Calculations on fcc Au (100) on tetragonal Hf$_{2}$Si (001) with r2SCAN+rVV10 yield a work of separation of 4.47 J/m², a shortest distance across of 2.79 Å and a contact potential of 0.833 eV. With r2SCAN+rVV10, we obtain for P-3m1 MgBr2(0001) on Fd-3m Ge(111) a work of separation of 0.311 J/m², a shortest distance across of 3.76 Å and an interface dipole of -0.326 eV. With r2SCAN with HSE06 band edges, we obtain for Os on AlGaSb2(001) (remark: this method failed a lab check: a barrier's change between two contacts on one III–V crystal; this method failed a lab check: a barrier's change between two nitrides or other such compounds on Si or Ge) an electron barrier of 0.485 eV and a hole barrier of 0.363 eV. With r2SCAN+rVV10, we obtain for hexagonal ScB$_{2}$ (10$\bar{1}$1) on cubic CaO (100) a shortest distance across of 2.19 Å and an interface dipole of 1.94 eV. With r2SCAN+rVV10, we obtain for cubic CoSi$_{2}$ (111) on tetragonal SnO (001) (remark: this method failed a lab check: work of separation) a work of separation of 0.820 J/m². With a dielectric-dependent hybrid + SOC, we obtain for the Sr$_{0.5}$Ba$_{0.5}$ZrO$_{3}$/LaScO$_{3}$ heterojunction (substrate: Ba$_{0.5}$Sr$_{0.5}$Zr$_{0.5}$Sn$_{0.5}$O$_{3}$(001)) (remark: this method failed a lab check: barrier for electrons) an electron barrier from the first layer into the second of 1.03 eV. Calculations on trigonal SrMg$_{2}$Sb$_{2}$ (0001) on trigonal HfS$_{2}$ (0001) with r2SCAN+rVV10 yield a work of separation of 0.421 J/m², a shortest distance across of 2.69 Å and an interface dipole of -0.968 eV. With r2SCAN, we obtain for the Zr$_{0.8}$Sc$_{0.2}$O$_{1.9}$/4H-SiC interface (remark: a learned potential made the glass) an insulator density of 4.96 g/cm³ and an insulator's optical permittivity of 4.43. Calculations on an AlTa gate on HfO$_{2}$ with r2SCAN (remark: a learned potential made the glass; this method failed a lab check: effective work function on HfO₂) yield an effective work function of 3.54 eV. Calculations on the ZnO/Zn$_{0.875}$Mg$_{0.125}$O heterojunction (substrate: ZnO(10$\bar{1}$0)) with HSE06 + SOC yield an electron barrier from the first layer into the second of 0.159 eV, a calculated first layer's gap of 2.47 eV and a calculated second layer's gap of 2.73 eV. Calculations on monoclinic NbAs$_{2}$ (001) on cubic CoSi$_{2}$ (111), fit 2 with r2SCAN+rVV10 yield a work of separation of 2.86 J/m², a shortest distance across of 2.42 Å and a contact potential of -1.12 eV. With r2SCAN, we obtain for an amorphous SiO$_{2}$/HfO$_{2}$ stack with an oxide layer whose cations are 75% uranium and 25% strontium (remark: a learned potential made the glass) an added thickness of 3.75 Å and an energy per cation from its crystalline oxide of -0.168 eV. With r2SCAN+rVV10, we obtain for cubic ZnSe (110) on hexagonal GaN (11$\bar{2}$0) a work of separation of 0.700 J/m², a shortest distance across of 2.03 Å and an interface dipole of 0.0102 eV. With r2SCAN+rVV10, we obtain for Ibam Ba2ZnSb2(011) on P4/mmm Ca3BN3(100), fit 2 a work of separation of 0.983 J/m², a shortest distance across of 1.93 Å and an interface dipole of 1.86 eV. Calculations on ThSi2 (P6/mmm) with r2SCAN yield a formation energy of -0.63 eV per atom. In experiments on ThSi2 (P6/mmm), the formation enthalpy is -174.1 kJ/mol (hexagonal, 298 K). With r2SCAN+rVV10, we obtain for Pm-3m NiAl(110) on P-6m2 MoP(0001) a work of separation of 4.30 J/m², a shortest distance across of 2.44 Å and a contact potential of 0.625 eV. Calculations on monoclinic MoO$_{2}$ (10$\bar{1}$) on hexagonal WC (11$\bar{2}$0), fit 2 with r2SCAN+rVV10 yield a work of separation of 4.58 J/m², a shortest distance across of 2.06 Å and a contact potential of 0.00270 eV. Calculations on NiAs-type titanium monoantimonide (P6$_{3}$/mmc) with r2SCAN (remark: the magnetic order is undecided) yield a net magnetic moment of 0.00 μB per atom. With r2SCAN+rVV10 with HSE06 band edges, we obtain for LaFeO3(110) (Pnma) with a BaNiO3(10-10) (P6_3/mmc) overlayer a valence offset (film less substrate) of -0.849 eV and a conduction offset (film less substrate) of -1.31 eV. With r2SCAN+rVV10, we obtain for cubic TaIr$_{3}$ (100) on hexagonal LaGa$_{2}$ (10$\bar{1}$2) a work of separation of 4.13 J/m², a shortest distance across of 2.43 Å and a contact potential of 0.907 eV. Calculations on P-3m1 Tm2O2S(0001) on I4/mcm SrS2(100) with r2SCAN+rVV10 yield a work of separation of 0.624 J/m², a shortest distance across of 2.50 Å and an interface dipole of -0.339 eV. Calculations on BaF$_{4}$Pb (P4/mmm) with G0W0 with spin-orbit coupling yield a calculated band gap of 6.47 eV. Calculations on I-42d CuGaS2(110) on P21/m HfS3(001) with r2SCAN+rVV10 yield a work of separation of 0.251 J/m², a shortest distance across of 2.35 Å and an interface dipole of 0.525 eV. With r2SCAN+rVV10, we obtain for orthorhombic SrNbO$_{3}$ (010) on δ-UO$_{3}$ (100) a shortest distance across of 2.45 Å and an interface dipole of -3.31 eV.